When a Si atom (bonded to 4 O at 1.60 to 1.68 Å; 4.1 Å from the defect's centre; 0.9 Å into the amorphous SiO2 from the SiO2/Hf0.5Zr0.5O2 interface nearest the channel's lower face) at interstitial H (charge +1; 1.2 Å into the amorphous SiO2 from the SiO2/Hf0.5Zr0.5O2 interface nearest the channel's lower face) in a stack of Hf0.5Zr0.5O2/SiO2 on Si(001) is calculated with PBEsol ΔSCF on HSE06 geometries (remark: atoms' shifts narrowly missed their lab check; one small model of the interface; a final state kept from drawing electrons into an empty level; the frozen core made Si's shifts 12% too large in test molecules; includes this model's interface dipole), the Si 2p core-level shift relative to the mean binding energy inside defect-free Si is 3.78 eV, the initial-state (IS) core-level shift ΔE_IS of Si 2p, with the mean binding energy inside the defect-free silicon taken as zero is 1.89 eV and the final-state shift ΔE_FS(Si 2p) from the mean line inside defect-free Si is 1.89 eV.
We ran r2SCAN+rVV10 on the band of the Mo-O stretch of O bonded to Mo and W (mixed with the W-O stretch of O bonded to Mo and W; one mode per cell) at the reacting site after the step MoO2Cl2 → MoO2Cl* + Cl* on clean W(110) (lateral cell size 1.1 nm²) (remark: such values missed their lab check in r2SCAN+rVV10; the product may have lower forms) and found that its ω_harm is 650 cm⁻¹.